DFT results

Formula; Symmetry; Method; Bulk modulus [GPa]; measured
t-HfO₂; -; PBE; 180; HfO2 (PbCl2 type, Pnma): bulk modulus 340 GPa
InGaNSb; Pmm2; PBE+D3(BJ); 68; -
WAlGaO₆; P-42₁m, no. 113; PET-MAD-S 1.6 (machine-learned potential); 222; -
NbTaB₂; R-3m, no. 166; MACE-MPA-0 (machine-learned potential); 288; -
BaCaCd4Sb4; P2/m; PBE; 37; -
hcp Mg; P6₃/mmc, no. 194; EAM (force field); 36; bulk modulus 35.6 GPa (hcp, 298 K, annealed)
AlGa₂As₃; P3m1, no. 156; RPBE; 59; -
Ba2ScTaO6; P4/mmm; MACE-MPA-0 (machine-learned potential); 147; -